DFT results

Compound  Symmetry  System  Functional  Remark  Result
rhombohedral MgHfO$_3$ (magnesium hafnate)  R-3, No. 148  -  NEVPT2  -  energy of Ni²⁺'s ³T2 band 0.907 eV; energy of Ni²⁺'s ³T1(F) band 1.55 eV; energy of Ni²⁺'s ³T1(P) band 3.18 eV
Sc3CuO  Pm-3m  -  r2SCAN+rVV10  -  shear modulus 76 GPa; Young's modulus 187 GPa
hexagonal Cu$_2$HfGa  P6$_3$/mmc, No. 194  (10-10)-oriented surface  r²SCAN  -  surface energy 1.96 J/m2
Fe31P  Fm-3m  -  r²SCAN  -  energy of formation -0.03 eV/atom
monoclinic Fe$_6$Ga$_2$Al  C2/m, No. 12  neutral iron vacancy defect, Fe-rich chemical potentials  r²SCAN  -  defect formation energy 1.13 eV
tetragonal Fe$_8$Zn  I4/mmm, No. 139  -  r²SCAN  -  shear modulus 55 GPa; Young's modulus 149 GPa
Y8CN3  R-3m  -  r²SCAN  -  energy of formation -1.03 eV/atom
orthorhombic Sc$_2$TiO$_5$  Cmcm, No. 63  -  r2SCAN+U  -  density 3.61 g/cm³; energy above competing phases 7 meV/atom
orthorhombic La$_2$NiPt  Amm2, No. 38  -  r²SCAN  -  shear modulus 19 GPa; Young's modulus 52 GPa
monoclinic Ni$_7$Cu$_3$  C2/m, No. 12  -  GGA-PBEsol  -  density 9.41 g/cm³; energy above competing phases 38 meV/atom; states at Fermi level 1.16 per eV per atom
hexagonal MnPd$_5$  P-62m, No. 189  -  r²SCAN  the magnetic order is undecided  largest atomic moment 4.23 μB; magnetisation 0.73 T; size of the spin polarisation at Fermi level 50 %; lead of parallel spins over the best other order 6 meV per magnetic atom
monoclinic Na$_3$BiZn$_2$O$_6$  C2/m, No. 12  -  r²SCAN  -  shear modulus 57 GPa; Young's modulus 146 GPa
tetragonal Ta$_3$Cu$_2$  I4/mmm, No. 139  -  optB86b-vdW  -  density 14.29 g/cm³; energy above competing phases 29 meV/atom; states at Fermi level 0.62 per eV per atom
tetragonal ordered Ge$_{0.75}$Si$_{0.25}$  P-4m2, No. 115  substitutional iron impurity at the germanium site  the study of a defect (r2SCAN, against HSE06's band edges)  -  defect's formation energy in mid-gap, under the growth that favours it 2.90 eV; defect's formation energy in mid-gap on its cheapest site, under the growth that favours it 2.90 eV
rhombohedral Sr$_3$Al$_2$O$_6$ (tristrontium aluminate)  R-3, No. 148  (21-31)-oriented surface  r²SCAN  may be polar  surface energy 1.25 J/m2
cubic Pt$_3$Bi$_2$S$_2$  I2$_1$3, No. 199  neutral platinum vacancy defect, Pt-rich chemical potentials  r²SCAN  -  defect formation energy 0.67 eV
tetragonal FeSn$_4$  P4/mmm, No. 123  spin-restricted  r²SCAN  -  density 7.78 g/cm³; cohesive energy 3.32 eV/atom; states at Fermi level 0.439 per eV per atom
rhombohedral Ag$_3$BiTe$_3$  R-3, No. 148  -  r²SCAN  -  energy of formation -0.13 eV/atom
rhombohedral Ba$_2$SrTeO$_6$  R-3, No. 148  -  the study of doping limits (r2SCAN, against HSE06's band edges)  -  n-type doping limit below the conduction-band bottom 1.51 eV; p-type doping limit above the valence-band top 1.04 eV; lower doping limit 1.04 eV
CsGaO2  I-42d  -  the study of doping limits (r2SCAN, against HSE06's band edges)  -  p-type doping limit above the valence-band top 0.72 eV; n-type doping limit below the conduction-band bottom 0.70 eV
rhombohedral Sr$_{24}$Ca$_7$ZnO$_{32}$  R3m, No. 160  -  PBE0  -  volume 16.4 Å³/atom
PdSi7O16  C2  -  r2SCAN0  -  calculated band gap 2.80 eV
tetragonal PrMn$_2$GeSi  I4mm, No. 107  -  r²SCAN  -  energy of the cheapest swap of two unlike atoms -0.04 eV
Mg5Ta3N8  R-3m  -  r2SCAN+rVV10  -  energy of formation -1.36 eV/atom